Mg2PN3 [Cmc21], neutral N vacancy, N-rich; DFT (r2SCAN); defect formation energy: 4.44 eV
trigonal InSbSe [P-3m1], neutral Se vacancy, selenium-rich environment; r²SCAN+rVV10; defect formation energy: 2.65 eV
cubic GaSc [Pm-3m], neutral Ga vacancy, gallium-rich environment; DFT (r2SCAN); defect formation energy: 1.07 eV
orthorhombic O13Re2S2 [Pba2], neutral O vacancy, oxygen-rich environment; r²SCAN+rVV10; defect formation energy: 2.02 eV
tetragonal Al2MnNi [I4/mmm], neutral Mn vacancy, manganese-rich environment; DFT (r2SCAN); defect formation energy: -0.17 eV
wurtz-stannite CdLi2S4Sn, neutral S vacancy, sulfur-rich environment; r²SCAN+rVV10; defect formation energy: 2.11 eV
rhombohedral InRh3Se2Sn [R-3m], neutral Se vacancy, selenium-rich environment; r²SCAN+rVV10; defect formation energy: 2.82 eV
trigonal Ag2As2BaMnO8 [P-3], neutral O vacancy, oxygen-rich environment; r²SCAN+rVV10; defect formation energy: 2.31 eV
CdAl4As3PSe [R3m], neutral Al vacancy, Al-rich; DFT (r2SCAN); defect formation energy: 4.57 eV
Zn5Se4S [R3m], neutral Zn vacancy, Zn-rich; r²SCAN+rVV10; defect formation energy: 3.57 eV
rhombohedral BiInNi2O6 [R3], neutral O vacancy, oxygen-rich environment; DFT (r2SCAN); defect formation energy: 1.86 eV
GaO [Pbca], neutral Ga vacancy, Ga-rich; DFT (r2SCAN); defect formation energy: 5.71 eV
trigonal Li3Rh2Zn4 [P-3m1], neutral Zn vacancy, zinc-rich environment; DFT (r2SCAN); defect formation energy: 1.57 eV
tetragonal GeO4Si [I-4], neutral O vacancy, oxygen-rich environment; DFT (r2SCAN); defect formation energy: 4.14 eV
hexagonal CaInPd [P-62m], neutral Ca vacancy, calcium-rich environment; DFT (r2SCAN); defect formation energy: 2.63 eV
scheelite CaO4W, neutral O vacancy, oxygen-rich environment; DFT (r2SCAN); defect formation energy: 5.76 eV